orthorhombic MnFe3B4 in Pmm2, neutral O_i, vs. pure elements, 32 atoms/cell by r2SCAN+rVV10 (remark: doubtful: it includes the strain energy of another functional's geometry) -> E_form 3.55 eV
rhombohedral Mg2YPd4Zn in R-3m, neutral V_Zn, vs. pure elements, 32 atoms/cell by AM05 (remark: doubtful: it includes the strain energy of another functional's geometry) -> E_form 2.31 eV
HfTi3C2N2 in R-3m, neutral Hf-on-Ti antisite (next to 3 C and 3 N), 32-atom cell, from the pure elements by HSE06 (remark: doubtful: it includes the strain energy of another functional's geometry) -> E_form 0.14 eV
NiAl12 in Im-3, neutral Ni vacancy, 52-atom cell, Ni-rich by r²SCAN -> E_form 2.04 eV
cubic Ba2Sr6Au in Fm-3m, neutral Ba_i, vs. pure elements, 36 atoms/cell by r2SCAN+D4 -> E_form 1.64 eV
trigonal RbKSn2Bi2 in P3m1, neutral V_Bi (site 1 of 2), vs. pure elements, 24 atoms/cell by PET-OMat-S (machine-learned potential) -> E_form 1.57 eV
tetragonal V3Cr5 in P4/mmm, neutral v_Cr (next to 8 V), supercell of 32 atoms, under chromium-rich conditions by r²SCAN -> E_form 2.69 eV
triclinic In7PAs4Sb2 in P1, neutral As_i, vs. pure elements, 28 atoms/cell by AM05 (remark: doubtful: it includes the strain energy of another functional's geometry) -> E_form 2.71 eV
MoNi3 in P63/mmc, neutral Ni vacancy, 24-atom cell, Ni-rich by PBEsol -> E_form 1.94 eV
orthorhombic Ca3InN3 in Cmcm, neutral V_Ca (site 2 of 2), vs. pure elements, 28 atoms/cell by r²SCAN -> E_form 6.17 eV
tetragonal Ba2In3Ga4Sn in P-4m2, neutral Ga_i, vs. pure elements, 30 atoms/cell by r²SCAN (remark: doubtful) -> E_form 1.69 eV
monoclinic Ga5AlAs3Sb3 in Cm, neutral F_i, vs. pure elements, 36 atoms/cell by LAK (remark: doubtful: it includes the strain energy of another functional's geometry) -> E_form -2.62 eV
SrRh4Si3 in P4/mmm, neutral Sr interstitial, 32-atom cell, from the pure elements by HSE06 (remark: doubtful: it includes the strain energy of another functional's geometry) -> E_form 4.95 eV
orthorhombic SnSi5CGe5 in Pmm2, neutral Si_Sn, vs. pure elements, 48 atoms/cell by r²SCAN -> E_form -0.54 eV
orthorhombic In7N2PAs4 in Imm2, neutral V_As (site 4 of 4), vs. pure elements, 28 atoms/cell by PBEsol -> E_form 1.64 eV
orthorhombic SrMg2In6 in Immm, neutral V_Sr, vs. pure elements, 36 atoms/cell by PBEsol -> E_form 2.28 eV
tetragonal BaYB12 in P4/mmm, neutral V_B (site 1 of 3), vs. pure elements, 28 atoms/cell by LDA (remark: doubtful: it includes the strain energy of another functional's geometry) -> E_form 4.24 eV
trigonal TlHgInCl6 in P312, neutral Cl_i, vs. pure elements, 27 atoms/cell by PBEsol -> E_form 0.83 eV
cubic LaOH in F-43m, neutral V_O, vs. pure elements, 24 atoms/cell by AM05 (remark: doubtful: it includes the strain energy of another functional's geometry) -> E_form 6.22 eV
LaAu4AgGa2 in R-3m, neutral Ga-on-Ag antisite, 32-atom cell, from the pure elements by PET-OMat-S (machine-learned potential) -> E_form -0.52 eV
tetragonal Ba2ZrSnO6 in P4/mmm, neutral V_Ba, vs. pure elements, 30 atoms/cell by HSE06 (remark: doubtful: it includes the strain energy of another functional's geometry) -> E_form 10.66 eV
Na2B2Se7 in P-1, neutral O interstitial, 44-atom cell, from the pure elements by r2SCAN+rVV10 (remark: doubtful: it includes the strain energy of another functional's geometry) -> E_form -1.46 eV
tetragonal BaRh2P2 in I4/mmm, neutral Rh_P, vs. pure elements, 25 atoms/cell by SCAN (remark: doubtful: it includes the strain energy of another functional's geometry) -> E_form 1.41 eV
orthorhombic MnFe5Co6 in Immm, neutral B_i, vs. pure elements, 24 atoms/cell by r²SCAN -> E_form 2.12 eV